Formula & Symmetry & Method & Result \\
\hline
Rb2(CO2)2(C2O4) & C2/m & HSE06 & electronic contribution to the dielectric constant 1.94; minimum optical phonon frequency at q = 0 -45 cm⁻¹; highest zone-centre phonon wavenumber with the longitudinal-optical (LO) correction 2444 cm⁻¹ \\
TlC2N3 & Imm2 & r2SCAN & electronic contribution to the dielectric constant 3.56 \\
monoclinic Ca$_{2}$Ti$_{3}$O$_{8}$ & C2/m & r2SCAN & electronic contribution to the dielectric constant 4.45; minimum optical phonon frequency at q = 0 82 cm⁻¹; highest zone-centre phonon wavenumber with the longitudinal-optical (LO) correction 756 cm⁻¹; mean polar phonon frequency 159 cm⁻¹ \\
alpha-bismuth tetratitanate & - & HSE06 & electronic contribution to the dielectric constant 5.38; minimum optical phonon frequency at q = 0 48 cm⁻¹; highest zone-centre phonon wavenumber with the longitudinal-optical (LO) correction 977 cm⁻¹ \\
Na2MoO3S & P21/m & r2SCAN & electronic contribution to the dielectric constant 3.08 \\
monoclinic TaSbO$_{4}$ & P2$_{1}$/c & r2SCAN & electronic contribution to the dielectric constant 4.74; minimum optical phonon frequency at q = 0 44 cm⁻¹; highest zone-centre phonon wavenumber with the longitudinal-optical (LO) correction 843 cm⁻¹; mean polar phonon frequency 127 cm⁻¹ \\
UMoO6 & R3 & r2SCAN & electronic contribution to the dielectric constant 7.53 \\
rhombohedral Na$_{5}$Ge(PO$_{4}$)$_{3}$ & R32 & r2SCAN & electronic contribution to the dielectric constant 2.50; lowest optical phonon frequency 40 cm⁻¹; highest zone-centre phonon wavenumber with the longitudinal-optical (LO) correction 1187 cm⁻¹; dielectric factor 1/ε∞ − 1/ε0 in the Fröhlich coupling 0.317 \\
orthorhombic ruthenium ditelluride & - & r2SCAN & electronic contribution to the dielectric constant 17.71; lowest optical phonon frequency 106 cm⁻¹; highest zone-centre phonon wavenumber with the longitudinal-optical (LO) correction 267 cm⁻¹; largest principal refractive index 4.41; average Ru BEC -5.16 e \\
orthorhombic RaPb$_{2}$Cl$_{6}$ & Immm & r2SCAN & electronic contribution to the dielectric constant 3.73 \\
tetragonal KMgP & P4/nmm & r2SCAN & electronic contribution to the dielectric constant 5.34; minimum optical phonon frequency at q = 0 108 cm⁻¹; highest zone-centre phonon wavenumber with the longitudinal-optical (LO) correction 365 cm⁻¹; ω$_{min}$ of the polar optical modes 115 cm⁻¹; birefringence Δn at zero frequency 0.45 \\
cubic Na$_{3}$PS$_{4}$ (sodium thiophosphate) & I$\bar{4}$3m & r2SCAN & electronic contribution to the dielectric constant 3.99 \\